Calculations on an O atom (of a hydroxyl; neighbours Zn at 2.04 Å (which has 5 O), In at 2.22 Å (6 O); H at 0.972 Å; 0.97 Å from the defect) at interstitial H (charge +1; as a hydroxyl; nearest metals Zn at 2.5 Å, Ga at 2.6 Å, In at 2.6 Å, Zn at 2.9 Å and In at 3.1 Å) in amorphous InGaZnO4 (cooled at 270 K/ps) with LAK on r2SCAN geometries (remark: such values missed their lab check; a learned potential made the glass; the sign means little, as η is near 1) yield a quadrupole coupling C_Q of ¹⁷O of -6.31 MHz and a field-gradient asymmetry η of 0.78.